Calculated properties

| formula | symmetry | case | method | remark | result |
|---|---|---|---|---|---|
| alpha-aluminum oxide | R-3c, rhombohedral | Os substituting for Al (Os$_\text{Al}$), charge 0, spin 1/2, about C3 symmetry, nucleus: Al with 6 O at 1.85 to 1.99 Å, 3.55 Å from the atom with the most spin, mean of 3 alike | HSE | the isotropic part lacks core polarization | ²⁷Al principal hyperfine constant A$_{ii}$ (smallest in magnitude) 2.49 MHz; principal ²⁷Al hyperfine coupling of second-largest magnitude 2.59 MHz; largest-magnitude principal value of the ²⁷Al hyperfine tensor 4.61 MHz |
| monoclinic hafnia | P2$_1$/c, monoclinic | Ca substituting for Hf next to Nb substituting for Hf (Ca$_\text{Hf}$–Nb$_\text{Hf}$), charge -2, spin 1/2, about C1 symmetry, nucleus: Hf with 7 O at 2.04 to 2.24 Å, 3.59 Å from the atom with the most spin | r2SCAN on HSE06 geometries | - | N↑ − N↓ in the atom's Voronoi cell 0.002 electrons |
| aqueous reaction Si(CH$_3$)(OH)$_2$-OSiH$_3$ + H2O (Si–O cleavage, low-k organosilicate cluster model) | - | 2 further explicit waters, in pure water, associative path | PBE0-D3(BJ)/SMD//B3LYP-D4 | this method missed its lab check | ΔG$_{RC}$ relative to isolated reactants (T = 25 °C) 11.0 kJ mol⁻¹; first transition-state Gibbs energy referenced to infinitely separated reactants (silicon–oxygen bond formation and 2 hydrogen transfers, 25 °C) 102.3 kJ mol⁻¹; relative Gibbs energy of intermediate 1 (adduct, 25 °C, separated reactants = 0) 103.2 kJ mol⁻¹; relative Gibbs energy of the adduct INT2 (25 °C, separated reactants as zero) 60.1 kJ mol⁻¹; free-energy change from the separated reactants to the third transition state at 25 °C (breaking of the Si-O bond and transfer of 3 H) 109.5 kJ mol⁻¹; G$_{rel}$ of the product complex (25 °C, reference: infinitely separated reactants) 22.1 kJ mol⁻¹ |
| bare Si0.5Ge0.5(100), with buckled dimers (p(2×2)) | - | O atom (bonded to O, and to Si of the surface) of intact adsorbed O3, coverage 0.82 per nm² | HSE06 ΔSCF on r2SCAN+rVV10 geometries | one random arrangement of the alloy; at best metastable, as a reacted form is lower; less sure, as electrons probably drifted into a level that the hole pulls down | O 1s BE (vs. E$_{vac}$ of the adsorbate-free surface, one-point calibration to experiment) 536.17 eV |
| O/NiAl(100) adlayer system with atomic O on the Al termination | - | 1.0 nm² cell | r2SCAN+rVV10//rev-vdW-DF2 | not checked against measurements | mean reaction energy per adsorbate for forming the adlayer from O$_2$(g), at 1.0 nm⁻² -4.33 eV |
| tungsten impurity at the CSL Σ9 (221)[1-10] symmetric tilt boundary in fcc iridium | - | one solute atom per 0.89 nm² | r²SCAN | only its sign was checked against measurements | change in ideal work of separation per segregant atom, Rice-Wang thermodynamic model, segregant at its most favourable site on either fracture surface (negative if embrittling) -0.21 eV; ΔW$_{sep}$ (solute at its lowest-energy fracture-surface site) -0.04 J m⁻² |
| amorphous multicomponent oxide with In, Ga and Zn cations in a mole ratio of 2:3:1 | - | Zn atom (bonded to 4 O; 2.87 Å from the defect) at an O vacancy (charge 0; the missing O was bonded to 2 In and 1 Ga; nearest metals Ga at 1.5 Å, In at 2.4 Å, In at 2.5 Å, Zn at 2.9 Å and Ga at 2.9 Å) | LAK on r2SCAN geometries | such values missed their lab check; a learned potential made the glass | nuclear quadrupole coupling constant C_Q of ⁶⁷Zn 17.3 MHz |
| InAs(110) clean surface | - | reaction H2O → OH* + H* (dissociative adsorption), 1.57 nm² cell | transition-state theory on r2SCAN+rVV10 | this method missed its lab check on barriers | log10(k/s⁻¹) from the adsorbed state at 400 °C 2.3 |
| gaseous Hf(NMe2)3(OSiH3) | - | name: tris(dimethylamido)(siloxo)hafnium | ωB97X-D3(BJ) | - | ZPVE 7.471 eV |
| reactant complex of the gas-phase oxidative addition Ir(hfac)(CO)2 + N2H4 → Ir(hfac)(NH2)2(CO)2 | - | singlet; hfac: hexafluoroacetylacetonate | PBE0-D3(BJ)//ωB97X-D3(BJ) | not checked against measurements | ΔH_298 with respect to the isolated reactants -34.9 kJ mol⁻¹ |
| Be segregated at the Σ3 (111)[1-10] symmetric tilt grain boundary in fcc Cu | - | one solute atom per 0.66 nm² | GGA-PBEsol | only its sign in r2SCAN was checked against measurements | ΔW$_{sep}$ per solute atom (Rice-Wang), as-cleaved solute site, negative for embrittlement 0.12 eV |
| MgO (magnesia) | - | Al substituting for Mg next to N substituting for O (Al$_\text{Mg}$–N$_\text{O}$), in its lowest form at each charge | HSE | the pair may not be bound; the supercell may bias an open shell's anisotropy; not checked against measurements | min. slope of formation energy vs. (001) biaxial tensile strain across orientational variants of the defect, q = +2, E$_F$ = VBM -57 meV/%; maximum dE_f/dε over defect orientations for biaxial tensile strain in the (001) plane, q = +2, E$_F$ at the VBM -30 meV/%; strain derivative of the defect formation energy for uniaxial stress along [110] (tensile strain positive), charge state +2, E$_F$ at the VBM, minimum over defect orientations -27 meV/%; max ∂E$_{form}$/∂ε for [110] uniaxial stress, tension positive, maximum taken over orientations, charge state q = +2, ε$_F$ = VBM -14 meV/% |